Calculations on the 119Sn Mössbauer spectrum of GaSnSbO6 (P-31c) with r2SCAN meta-GGA yield an isomer shift (IS) at the Sn site relative to CaSnO3 or SnO2 of 0.00 mm/s, a nuclear quadrupole splitting of Sn of 0.04 mm/s, an electric field gradient (EFG) Vzz at tin nuclei of -0.50 ×10²¹ V/m² and a (Vxx − Vyy)/Vzz at the Sn site of 0.00.
Calculations on the 119Sn Mössbauer resonance in Sn2PuTlBr8 (P-1, #2) with r2SCAN meta-GGA yield an isomer shift (IS) at the Sn site relative to CaSnO3 or SnO2 of 3.98 mm/s, a nuclear quadrupole splitting of Sn of 0.93 mm/s, an electric field gradient (EFG) Vzz at tin nuclei of -11.2 ×10²¹ V/m² and a (Vxx − Vyy)/Vzz at the Sn site of 0.18.
With r²SCAN+rVV10, we obtain for the 119Sn Mössbauer spectrum of TlBiSnS3 (P21/m) an isomer shift (IS) at the Sn site relative to CaSnO3 or SnO2 of 3.36 mm/s, a nuclear quadrupole splitting of Sn of 1.13 mm/s, an electric field gradient (EFG) Vzz at tin nuclei of -13.5 ×10²¹ V/m² and a (Vxx − Vyy)/Vzz at the Sn site of 0.22.
With r2SCAN meta-GGA, we obtain for the 119Sn Mössbauer spectrum of Y2Ru2Sn2C (C2/m) an isomer shift (IS) at the Sn site relative to CaSnO3 or SnO2 of 1.72 mm/s, a nuclear quadrupole splitting of Sn of -1.18 mm/s, an electric field gradient (EFG) Vzz at tin nuclei of 14.1 ×10²¹ V/m² and a (Vxx − Vyy)/Vzz at the Sn site of 0.22.
With r²SCAN+rVV10, we obtain for the 119Sn Mössbauer resonance in SnTlAsTe3 (P21/m, #11) an isomer shift (IS) at the Sn site relative to CaSnO3 or SnO2 of 3.22 mm/s, a nuclear quadrupole splitting of Sn of -0.08 mm/s, an electric field gradient (EFG) Vzz at tin nuclei of 0.89 ×10²¹ V/m² and a (Vxx − Vyy)/Vzz at the Sn site of 0.89.
Calculations on the 119Sn Mössbauer resonance in SnRh2BaSb (P4/nmm, #129) with r2SCAN meta-GGA yield an isomer shift (IS) at the Sn site relative to CaSnO3 or SnO2 of 1.83 mm/s, a nuclear quadrupole splitting of Sn of 0.91 mm/s, an electric field gradient (EFG) Vzz at tin nuclei of -11.0 ×10²¹ V/m² and a (Vxx − Vyy)/Vzz at the Sn site of 0.00.
Calculations on the 119Sn Mössbauer spectrum of SnS2 (R-3m) with r²SCAN+rVV10 yield an isomer shift (IS) at the Sn site relative to CaSnO3 or SnO2 of 1.07 mm/s, a nuclear quadrupole splitting of Sn of -0.07 mm/s, an electric field gradient (EFG) Vzz at tin nuclei of 0.83 ×10²¹ V/m² and a (Vxx − Vyy)/Vzz at the Sn site of 0.00.
With r²SCAN+rVV10, we obtain for the 119Sn Mössbauer resonance in SnLi2Se3 (Cc, #9) an isomer shift (IS) at the Sn site relative to CaSnO3 or SnO2 of 1.56 mm/s, a nuclear quadrupole splitting of Sn of 1.15 mm/s, an electric field gradient (EFG) Vzz at tin nuclei of -13.0 ×10²¹ V/m² and a (Vxx − Vyy)/Vzz at the Sn site of 0.63.
With r2SCAN meta-GGA, we obtain for the 119Sn Mössbauer spectrum of NaCaTlSn (F-43m) an isomer shift (IS) at the Sn site relative to CaSnO3 or SnO2 of 2.14 mm/s and a nuclear quadrupole splitting of Sn of 0.00 mm/s.
Calculations on the 119Sn Mössbauer resonance in SnGaZnSc (Pmmm, #47) with r2SCAN meta-GGA yield an isomer shift (IS) at the Sn site relative to CaSnO3 or SnO2 of 1.97 mm/s, a nuclear quadrupole splitting of Sn of -1.34 mm/s, an electric field gradient (EFG) Vzz at tin nuclei of 16.0 ×10²¹ V/m² and a (Vxx − Vyy)/Vzz at the Sn site of 0.24.
With r²SCAN+rVV10, we obtain for the 119Sn Mössbauer resonance in SnAuTlS3 (P21/m, #11) an isomer shift (IS) at the Sn site relative to CaSnO3 or SnO2 of 1.24 mm/s, a nuclear quadrupole splitting of Sn of 0.57 mm/s, an electric field gradient (EFG) Vzz at tin nuclei of -6.57 ×10²¹ V/m² and a (Vxx − Vyy)/Vzz at the Sn site of 0.49.
With r2SCAN meta-GGA, we obtain for the 119Sn Mössbauer resonance in Sn2AgMg8 (C2/m, #12) an isomer shift (IS) at the Sn site relative to CaSnO3 or SnO2 of 1.99 mm/s, a nuclear quadrupole splitting of Sn of -0.20 mm/s, an electric field gradient (EFG) Vzz at tin nuclei of 2.28 ×10²¹ V/m² and a (Vxx − Vyy)/Vzz at the Sn site of 0.47.
With r2SCAN meta-GGA, we obtain for the 119Sn Mössbauer resonance in SnGa4 (C2/m, #12) an isomer shift (IS) at the Sn site relative to CaSnO3 or SnO2 of 3.05 mm/s, a nuclear quadrupole splitting of Sn of -0.44 mm/s, an electric field gradient (EFG) Vzz at tin nuclei of 5.33 ×10²¹ V/m² and a (Vxx − Vyy)/Vzz at the Sn site of 0.14.
With r2SCAN meta-GGA, we obtain for the 119Sn Mössbauer resonance in Ta2SnSrO7 (I-4m2, #119) an isomer shift (IS) at the Sn site relative to CaSnO3 or SnO2 of 4.18 mm/s, a nuclear quadrupole splitting of Sn of -0.24 mm/s, an electric field gradient (EFG) Vzz at tin nuclei of 2.87 ×10²¹ V/m² and a (Vxx − Vyy)/Vzz at the Sn site of 0.00.
With r²SCAN+rVV10, we obtain for the 119Sn Mössbauer resonance in SnCaSr2S4 (P2/m, #10) an isomer shift (IS) at the Sn site relative to CaSnO3 or SnO2 of 4.12 mm/s, a nuclear quadrupole splitting of Sn of -0.02 mm/s, an electric field gradient (EFG) Vzz at tin nuclei of 0.24 ×10²¹ V/m² and a (Vxx − Vyy)/Vzz at the Sn site of 0.18.
With r2SCAN meta-GGA, we obtain for the 119Sn Mössbauer resonance in SnTi2Zn2O7 (Cmc21, #36) an isomer shift (IS) at the Sn site relative to CaSnO3 or SnO2 of 3.55 mm/s, a nuclear quadrupole splitting of Sn of 1.35 mm/s, an electric field gradient (EFG) Vzz at tin nuclei of -16.0 ×10²¹ V/m² and a (Vxx − Vyy)/Vzz at the Sn site of 0.27.
Calculations on the 119Sn Mössbauer spectrum of Ti3Co4Sn (P4/mmm) with r2SCAN meta-GGA yield an isomer shift (IS) at the Sn site relative to CaSnO3 or SnO2 of 1.23 mm/s, a nuclear quadrupole splitting of Sn of -0.17 mm/s, an electric field gradient (EFG) Vzz at tin nuclei of 2.09 ×10²¹ V/m² and a (Vxx − Vyy)/Vzz at the Sn site of 0.00.
Calculations on the 119Sn Mössbauer resonance in Sn2GaCa2 (P4/mbm, #127) with r2SCAN meta-GGA yield an isomer shift (IS) at the Sn site relative to CaSnO3 or SnO2 of 2.15 mm/s, a nuclear quadrupole splitting of Sn of 2.11 mm/s, an electric field gradient (EFG) Vzz at tin nuclei of -25.3 ×10²¹ V/m² and a (Vxx − Vyy)/Vzz at the Sn site of 0.17.
With r2SCAN meta-GGA, we obtain for the 119Sn Mössbauer spectrum of Hf2Rh3Sn (P-3m1) an isomer shift (IS) at the Sn site relative to CaSnO3 or SnO2 of 1.34 mm/s, a nuclear quadrupole splitting of Sn of 0.24 mm/s, an electric field gradient (EFG) Vzz at tin nuclei of -2.84 ×10²¹ V/m² and a (Vxx − Vyy)/Vzz at the Sn site of 0.00.
Calculations on the 119Sn Mössbauer resonance in SnRhHo (P-62m, #189) with r2SCAN meta-GGA yield an isomer shift (IS) at the Sn site relative to CaSnO3 or SnO2 of 1.69 mm/s, a nuclear quadrupole splitting of Sn of 0.77 mm/s, an electric field gradient (EFG) Vzz at tin nuclei of -8.68 ×10²¹ V/m² and a (Vxx − Vyy)/Vzz at the Sn site of 0.69.
Calculations on the 119Sn Mössbauer resonance in SnCuTlTe3 (P21/m, #11) with r²SCAN+rVV10 yield an isomer shift (IS) at the Sn site relative to CaSnO3 or SnO2 of 2.17 mm/s, a nuclear quadrupole splitting of Sn of 0.23 mm/s, an electric field gradient (EFG) Vzz at tin nuclei of -2.69 ×10²¹ V/m² and a (Vxx − Vyy)/Vzz at the Sn site of 0.30.
With r²SCAN+rVV10, we obtain for the 119Sn Mössbauer resonance in Sn2Cs3Br7 (I4/mmm, #139) an isomer shift (IS) at the Sn site relative to CaSnO3 or SnO2 of 4.05 mm/s, a nuclear quadrupole splitting of Sn of 0.03 mm/s, an electric field gradient (EFG) Vzz at tin nuclei of -0.40 ×10²¹ V/m² and a (Vxx − Vyy)/Vzz at the Sn site of 0.00.
With r2SCAN meta-GGA, we obtain for the 119Sn Mössbauer resonance in Sn2Mg5 (Ibam, #72) an isomer shift (IS) at the Sn site relative to CaSnO3 or SnO2 of 1.99 mm/s, a nuclear quadrupole splitting of Sn of 0.38 mm/s, an electric field gradient (EFG) Vzz at tin nuclei of -4.21 ×10²¹ V/m² and a (Vxx − Vyy)/Vzz at the Sn site of 0.70.
With r2SCAN meta-GGA, we obtain for the 119Sn Mössbauer resonance in SnIr4Y5 (P4/mmm, #123) an isomer shift (IS) at the Sn site relative to CaSnO3 or SnO2 of 2.10 mm/s, a nuclear quadrupole splitting of Sn of 1.58 mm/s, an electric field gradient (EFG) Vzz at tin nuclei of -19.1 ×10²¹ V/m² and a (Vxx − Vyy)/Vzz at the Sn site of 0.00.
With r2SCAN meta-GGA, we obtain for the 119Sn Mössbauer resonance in SnFeLa4 (P-1, #2) an isomer shift (IS) at the Sn site relative to CaSnO3 or SnO2 of 1.87 mm/s, a nuclear quadrupole splitting of Sn of -0.67 mm/s, an electric field gradient (EFG) Vzz at tin nuclei of 7.22 ×10²¹ V/m² and a (Vxx − Vyy)/Vzz at the Sn site of 0.87.
With r2SCAN meta-GGA, we obtain for the 119Sn Mössbauer spectrum of Sc5AlSn3 (P63/mcm) an isomer shift (IS) at the Sn site relative to CaSnO3 or SnO2 of 1.80 mm/s, a nuclear quadrupole splitting of Sn of 0.83 mm/s, an electric field gradient (EFG) Vzz at tin nuclei of 8.66 ×10²¹ V/m² and a (Vxx − Vyy)/Vzz at the Sn site of 1.
With r²SCAN+rVV10, we obtain for the 119Sn Mössbauer resonance in Sn2CaP2 (P63/mmc, #194) an isomer shift (IS) at the Sn site relative to CaSnO3 or SnO2 of 2.93 mm/s, a nuclear quadrupole splitting of Sn of 0.99 mm/s, an electric field gradient (EFG) Vzz at tin nuclei of -11.9 ×10²¹ V/m² and a (Vxx − Vyy)/Vzz at the Sn site of 0.00.
Calculations on the 119Sn Mössbauer resonance in SnAlMg2 (I4/mmm, #139) with r2SCAN meta-GGA yield an isomer shift (IS) at the Sn site relative to CaSnO3 or SnO2 of 2.15 mm/s, a nuclear quadrupole splitting of Sn of 0.27 mm/s, an electric field gradient (EFG) Vzz at tin nuclei of -3.20 ×10²¹ V/m² and a (Vxx − Vyy)/Vzz at the Sn site of 0.00.
Calculations on the 119Sn Mössbauer resonance in SnSiP2O8 (C2/m, #12) with r2SCAN meta-GGA yield an isomer shift (IS) at the Sn site relative to CaSnO3 or SnO2 of 4.68 mm/s, a nuclear quadrupole splitting of Sn of 0.62 mm/s, an electric field gradient (EFG) Vzz at tin nuclei of -7.36 ×10²¹ V/m² and a (Vxx − Vyy)/Vzz at the Sn site of 0.28.
With r2SCAN meta-GGA, we obtain for the 119Sn Mössbauer spectrum of AgAu3Sn2 (Cmcm) an isomer shift (IS) at the Sn site relative to CaSnO3 or SnO2 of 2.22 mm/s, a nuclear quadrupole splitting of Sn of 0.18 mm/s, an electric field gradient (EFG) Vzz at tin nuclei of -1.96 ×10²¹ V/m² and a (Vxx − Vyy)/Vzz at the Sn site of 0.90.
Calculations on the 119Sn Mössbauer spectrum of Sc4Ga3Sn (Pmm2) with r2SCAN meta-GGA yield an isomer shift (IS) at the Sn site relative to CaSnO3 or SnO2 of 1.80 mm/s, a nuclear quadrupole splitting of Sn of 0.74 mm/s, an electric field gradient (EFG) Vzz at tin nuclei of -8.97 ×10²¹ V/m² and a (Vxx − Vyy)/Vzz at the Sn site of 0.08.
With r²SCAN+rVV10, we obtain for the 119Sn Mössbauer resonance in SnBa2CsS4 (Cmcm, #63) an isomer shift (IS) at the Sn site relative to CaSnO3 or SnO2 of 2.20 mm/s, a nuclear quadrupole splitting of Sn of 0.73 mm/s, an electric field gradient (EFG) Vzz at tin nuclei of -7.90 ×10²¹ V/m² and a (Vxx − Vyy)/Vzz at the Sn site of 0.83.